Simulation summary

crystal & space group & case & functional & remark & result \\
\hline
tetragonal Pd2Ti & I4/mmm & In on the Pd site (InPd), 1/18 substitution & hybrid DFT (HSE06) & - & mean density of states in a window of roughly ±0.4 eV centred on EF 0.369 states/eV per atom \\
B2 CoTi & Pm-3m & Si on the Co site (SiCo), 1/16 substitution & DFT-PBEsol & doubtful & mean density of states in a window of roughly ±0.4 eV centred on EF 1.103 states/eV per atom; spin polarisation near the Fermi level 7.30 %; total spin magnetic moment of the cell 9.867 μ_B; maximum local spin moment 0.789 μ_B \\
monoclinic Al6CuPd5 & P2/m & neutral interstitial H atom (H(i)), supercell of 24 atoms & vdW-DF-cx & - & mean density of states in a window of roughly ±0.4 eV centred on EF 0.247 states/eV per atom \\
hexagonal Sn3Sc5 & P63/mcm & Ge on the Sn site (GeSn), 1/12 substitution & hybrid DFT (HSE06) & - & mean density of states in a window of roughly ±0.4 eV centred on EF 0.479 states/eV per atom \\
orthorhombic ZrMnCuS4 & Imma & - & GAM & - & mean density of states in a window of roughly ±0.4 eV centred on EF 0.318 states/eV per atom; spin polarisation near the Fermi level 85.51 %; maximum local spin moment 4.042 μ_B \\
tetragonal CuSc2Mg2 & I4/mmm & neutral Mg monovacancy (VMg), supercell of 25 atoms & vdW-DF2 & doubtful: the average over energy may be far from the value at the Fermi level itself, and can even change the other way & mean density of states in a window of roughly ±0.4 eV centred on EF 0.991 states/eV per atom \\
tetragonal Al5Ag & P4/mmm & - & DFT-PBEsol & - & mean density of states in a window of roughly ±0.4 eV centred on EF 0.370 states/eV per atom \\
orthorhombic Si7C5Ge2 & Imm2 & - & DFT-PBEsol & - & mean density of states in a window of roughly ±0.4 eV centred on EF 0.114 states/eV per atom \\
La3BiSe2 & P-3m1 & S substituting for Se, 1 in 8 & DFT-PBEsol & - & mean density of states in a window of roughly ±0.4 eV centred on EF 0.499 states/eV per atom \\
triclinic Al2CuTi & P1 & neutral Al monovacancy (VAl) (next to 9 Al and 3 Cu), supercell of 36 atoms & HSE12s & - & mean density of states in a window of roughly ±0.4 eV centred on EF 0.557 states/eV per atom \\
triclinic Sn6TeSe3S4 & P1 & - & DFT (r2SCAN) & - & mean density of states in a window of roughly ±0.4 eV centred on EF 0.337 states/eV per atom \\
PtPd3Ni4Si8 & Pm & Al substituting for Ni (10-fold site), 1 in 8 & DFT (r2SCAN) & - & mean density of states in a window of roughly ±0.4 eV centred on EF 0.291 states/eV per atom \\
FeCoSi & P-62m & Rh substituting for Co, 1 in 9 & r²SCAN+rVV10 & - & mean density of states in a window of roughly ±0.4 eV centred on EF 0.501 states/eV per atom; spin polarisation near the Fermi level -58.69 %; total spin magnetic moment of the cell 27.81 μ_B; maximum local spin moment 2.688 μ_B \\
orthorhombic AlAu3Y4 & Pmm2 & Cu on the Au site (CuAu) (site 1 of 3), 1/12 substitution & DFT (LDA) & - & mean density of states in a window of roughly ±0.4 eV centred on EF 0.893 states/eV per atom \\
Sr2PdNi3Sn4 & P-4m2 & - & DFT-PBEsol & - & mean density of states in a window of roughly ±0.4 eV centred on EF 0.605 states/eV per atom \\
ZrNbCoSi2 & I-4m2 & Fe substituting for Co, 1 in 5 & mBEEF & - & mean density of states in a window of roughly ±0.4 eV centred on EF 0.561 states/eV per atom; spin polarisation near the Fermi level 5.30 %; total spin magnetic moment of the cell 10.64 μ_B; maximum local spin moment 2.561 μ_B \\